PBEsol run on triclinic Li2TaNb5O16 (No. 1) finished: orientationally averaged effective hole mass (harmonic average) = 1.915 m₀, Voigt–Reuss–Hill shear modulus = 57.50 GPa, E_VRH = 145.7 GPa, maximum phonon frequency at Γ (simulation cell) = 880.0 cm-1, E_mix (ref. LiTa3O8 and LiNb3O8, both C2/c) = 1.763 meV per atom, ν_VRH = 0.267
r2SCAN run on orthorhombic Sr2CdPSb (No. 36) finished: orientationally averaged effective hole mass (harmonic average) = 0.381 m₀
PBEsol run on orthorhombic PbCd4Te4Se (No. 44) finished: orientationally averaged effective hole mass (harmonic average) = 2.616 m₀, maximum phonon frequency at Γ (simulation cell) = 171.2 cm-1
LDA run on SrHOI (P63mc) finished: orientationally averaged effective hole mass (harmonic average) = 0.747 m₀, Voigt–Reuss–Hill shear modulus = 14.94 GPa, E_VRH = 39.83 GPa, c11 = 67.83 GPa, c12 = 33.16 GPa
mBEEF run on rhombohedral MgAl2HfO6 (No. 146) (remark: doubtful) finished: orientationally averaged effective hole mass (harmonic average) = 2.647 m₀
r2SCAN run on monoclinic AsSeF (No. 11) finished: orientationally averaged effective hole mass (harmonic average) = 0.582 m₀
PBEsol run on Sr3Sc2O5S (P4/mmm) (remark: doubtful) finished: orientationally averaged effective hole mass (harmonic average) = 0.943 m₀
r2SCAN run on cubic SrCaAuP (No. 216) finished: orientationally averaged effective hole mass (harmonic average) = 0.160 m₀
HSE06 run on monoclinic KGaGeSe2S2 (No. 5) finished: orientationally averaged effective hole mass (harmonic average) = 1.776 m₀, Voigt–Reuss–Hill shear modulus = 12.23 GPa, E_VRH = 30.91 GPa, maximum phonon frequency at Γ (simulation cell) = 388.2 cm-1, E_mix (ref. KGaGeS4 and KGaGeSe4, both I-4) = 3.157 meV per atom, ν_VRH = 0.264
r2SCAN run on monoclinic KNa2N9 (No. 12) finished: orientationally averaged effective hole mass (harmonic average) = 2.354 m₀, maximum phonon frequency at Γ (simulation cell) = 2175 cm-1, E_mix (ref. KN3 and NaN3, both R-3m) = 4.313 meV per atom
GFN1-xTB (tight binding) run on rhombohedral GeSi6C7 (No. 160) finished: orientationally averaged effective hole mass (harmonic average) = 0.923 m₀
AM05 run on tetragonal RbKCd2Cl4Br2 (No. 139) finished: orientationally averaged effective hole mass (harmonic average) = 0.524 m₀, Voigt–Reuss–Hill shear modulus = 12.66 GPa, E_VRH = 33.27 GPa, maximum phonon frequency at Γ (simulation cell) = 257.2 cm-1, ν_VRH = 0.314, longitudinal sound velocity vl (polycrystalline) = 3.595 km s⁻¹